{"compound": "amorphous phase of InGaZnO4 (270 K/ps quench)", "system": "Ga atom (neighbours O at 1.81, 1.85 and 1.99 Å; H at 1.55 Å; nearest metal Zn at 2.70 Å; 1.55 Å from the defect) at interstitial H (charge -1; as H on metal; nearest metals Ga at 1.6 Å, Zn at 3.0 Å, In at 3.0 Å, Zn at 3.1 Å and Ga at 3.2 Å)", "method": "r²SCAN", "remark": "not checked against measurements; a learned potential made the glass; usually not the lowest form at this charge; includes a lasting rearrangement of the glass; without the cell's charged background, about 0.2 eV higher per unit of positive charge; with the core hole its sign may differ", "initial-state Ga 1s core-level shift (CLS) from the mean Ga binding energy in the defect-free film [eV]": -0.12, "Ga 1s binding energy shift without final-state effects, relative to the same atom in the absence of the defect [eV]": 0.14}